First-principles data

Q: What does r2SCAN+rVV10 give for tetragonal Be3As2 [No. 137]?
A: The net moment is 0.0 μB per atom.

Task: estimate the DFT (r2SCAN) result for orthorhombic Zr2TiFe3Si3 [No. 46].
Answer: net moment 0.0 μB per atom

Q: What does DFT (r2SCAN) give for trigonal TlAs2O6 [No. 162]?
A: The energy of formation is -1.2 eV per atom.

Task: estimate the DFT (r2SCAN) result for monoclinic LiSr2ReO6 [No. 14].
Answer: calculated band gap 2.4 eV